Calculated properties

Compound	Case	Functional	Remark	Result
gallium on the silicon site near the interface of SiO2 on polar-face Al0.25Ga0.75N	2.0 Å into the amorphous SiO2 from interface 2, the N face, (000-1), of Al0.25Ga0.75N against SiO2, at a site bonded to 1 N + 3 O, Fermi level at the VBM of Al0.25Ga0.75N, against α-Ga and Si	r²SCAN	one site in one model; not checked against measurements	ΔEf, charge state 0 4.14 eV; ΔEf, charge state -1 4.81 eV
Ti(CH3)Cl3···CH3OH precursor complex on the gas-phase protolysis pathway to Ti(CH3O)Cl3 + CH4	singlet	r²SCAN-D4//ωB97X-D3(BJ)	not checked against measurements	ΔH(298 K) relative to separated reactants -43.1 kJ/mol
CdTe (F-43m) with Br on 1.56% of the Te sites (2.3×10²⁰ cm⁻³)	periodic array of neutral dopants, at the undoped r2SCAN+rVV10 lattice, no spin-orbit coupling	TASK on r²SCAN geometries	the same calculation in HSE06 missed its lab check	Burstein–Moss shift of the undoped host at the same electron concentration in the rigid-band approximation 0.731 eV; optical effective mass for the same electron doping modeled by a rigid Fermi-level shift in the undoped host 0.298 m_e; ħω_p (unscreened, undoped host in the RBA, equal electron density) 1.02 eV
a shorted capacitor of polar (Pca21) Hf0.5Zr0.5O2 (001) between Ti-ended TiN(111) electrodes	8 cation planes thick, ordered alloy, rock-salt TiN strained to fit the film, abrupt single-domain model, polarization counted from cubic fluorite, with 1/2 O added for each outermost cation at its top interface, at the top electrode	LDA on r²SCAN+rVV10 geometries	the same calculation in r2SCAN+rVV10 missed its lab check; electrons in the film probably pin an interface's barrier; includes any change in the interface's bonding	switching-induced shift of the electron injection barrier (P away from minus toward the electrode) 0.23 eV
Si dangling bond with N_3 back-bonding and an added Br, near the SiO2-on-Si3N4 interface	6.8 Å into the amorphous Si3N4 from interface 1	r²SCAN	one site in one model; the site was built around H, so may be tight; a lower structure may be missing; not checked against measurements	reaction energy of passivation with Br2 as the atomic reservoir, EF at midgap of amorphous Si3N4 (negative if exothermic) -0.48 eV; passivation reaction energy with HBr as source and 1/2 H2 as by-product, EF at mid-gap of amorphous Si3N4 (negative if exothermic) 0.05 eV
GaMe3 adsorbed on chlorinated α-Al2O3(0001), with 5.1 terminal Cl and 5.1 bridging OH per nm²	coverage 0.73 per nm², intact	r²SCAN+rVV10	-	net QTAIM charge of the adsorbate 0.03 e; vacuum-level change caused by the adsorbate -0.35 eV
In-Ga-O in the amorphous phase (In:Ga at. ratio 3:1)	O atom (bonded to 4 In; 2.90 Å from the defect) at an O vacancy holding two H (charge +2; as one H on metal and a hydroxyl; the missing O was bonded to 4 In; nearest metals In at 2.2 Å, In at 2.2 Å, In at 2.2 Å, In at 2.7 Å and In at 3.8 Å)	r²SCAN	such values missed their lab check; a learned potential made the glass	C_Q(¹⁷O) -1.97 MHz; asymmetry parameter η of the electric field gradient tensor 0.17
2H-aluminum nitride	point defect Na_Al, net spin 3 μB at charge +1 and 2 μB at charge 0	HISS	the spin is unsure; such values missed their lab check	Franck–Condon shift dFC in charge state +1, from the geometry of charge state 0 0.83 eV; Huang–Rhys factor for lattice relaxation after the charge-state change 0 → +1, evaluated in charge state +1 13; accepting-mode phonon energy ħΩ for charge state +1, along the +1/0 configuration coordinate 55 meV; Franck–Condon shift dFC in charge state 0, from the geometry of charge state +1 0.88 eV; Huang–Rhys factor for lattice relaxation after the charge-state change +1 → 0, evaluated in charge state 0 13; accepting-mode phonon energy ħΩ for charge state 0, along the +1/0 configuration coordinate 59 meV